Computed values

compound	space group	system	method	remark	result	expt.
VW2	Fmmm	(001) surface, 13.0 Å film	GGA-PBEsol	-	density of states within about 0.2 eV of the Fermi level 0.696 states/eV per atom	-
TiW4	#69	-	PET-MAD-S 1.6 (machine-learned potential)	-	energy of formation 0.0 eV/atom	-
Nb2STeSe2	-	sheet	HSE03	-	calculated band gap 0.0 eV	-
Pb2SSe	#166	-	GGA-PBE	-	lattice constant a 4.318 Å; lattice constant c 21.16 Å	-
yttrium tetraboride (100)	#127	slab thickness = 14.0 Å	LDA	-	density of states within about 0.2 eV of the Fermi level 0.212 states/eV per atom	-
InO4ScZn	#160	Au dopant on a Zn site, sublattice concentration 1/4	GGA-PBEsol	-	substitution energy 4.3 eV	-
C2SiTi (11-20)	#186	slab thickness = 6.3 Å	GGA-PBEsol	-	calculated band gap 0.7 eV	-
Bi2In2Ni3 (001)	#12	slab thickness = 15.4 Å	vdW-DF-C09	-	density of states within about 0.2 eV of the Fermi level 0.625 states/eV per atom	-
Ga3InP4 (010)	#8	slab thickness = 9.8 Å	MS2	doubtful: it includes the strain energy of another functional's geometry	surface energy 0.8 J/m2	-
Si4TiZr	#22	As dopant on a Si site (next to 9 Si, 2 Ti and 3 Zr), x_As = 25%	WC	-	density of states within about 0.4 eV of the Fermi level 0.329 states/eV per atom	-
Tl4In4I3ClBr4	I4mm	-	MACE-MPA-0 (machine-learned potential)	-	energy of formation -0.8 eV/atom	-
wurtzite AlP	P63mc	(10-10) surface, 10.0 Å film	LDA	-	mean distance to the nearest neighbour 2.311 Å; distance between the film's outermost nuclei 8.163 Å; shortest distance between two atoms 2.245 Å	-
MoSSe	P-6m2	neutral Mo vacancy (next to 6 S), 24-atom cell, from the pure elements	PET-OMat-S+D3(BJ) (machine-learned potential)	-	defect formation energy 6.5 eV	-
P2Te6TiV	#5	-	LDA	-	density of states within about 0.2 eV of the Fermi level 0.625 states/eV per atom; spin polarisation near the Fermi level 28.77 %; largest spin moment on one atom 1.811 μB	-
Cd2Ni5Zn5	#164	-	MACE-MPA-0 (machine-learned potential)	-	energy of formation 0.0 eV/atom	-
AuCu3Pb2Zr3	#189	-	GGA-PBEsol	-	calculated band gap 0.0 eV	-
InN2Sc (110)	#123	slab thickness = 9.0 Å	HSE	-	electron affinity 3.1 eV	-
GeSi4C	Imm2	(010) surface, 7.3 Å film	GGA-PBEsol	-	density of states within about 0.2 eV of the Fermi level 0.203 states/eV per atom	-
GeSn (0001)	#166	H-passivated thin film, t = 21.5 Å	GGA-PBE	-	work function 4.6 eV	-
CdPbSnTe3 (11-20)	#156	slab thickness = 4.4 Å	AM05	-	electron affinity 3.9 eV	-
Cd2STe (11-20)	#160	slab thickness = 6.7 Å	rSCAN	doubtful: it includes the strain energy of another functional's geometry	surface energy 0.3 J/m2	-
Ge4Mo2Si4TaW	#44	-	GGA-PBEsol	doubtful: it includes the strain energy of another functional's geometry	energy of formation -0.3 eV/atom	-
GaInS3	#155	-	PET-MAD-S 1.6 (machine-learned potential)	-	lowest optical phonon at the zone centre (negative if imaginary) 63.85 cm⁻¹	-
hexagonal Rb3Sb	P63/mmc	(0001) surface, 16.7 Å film	PW91	-	electron affinity 0.8 eV	Rb3Sb (cubic): electron affinity 1.2 eV (p-type)